Formula; Symmetry; Case; Functional; one-dimensional root-mean-square displacement of scandium at 298 K from r2SCAN [Å]
ScNi2Al3; P6/mmm, #191; element: Sc; r2SCAN, harmonic; 0.09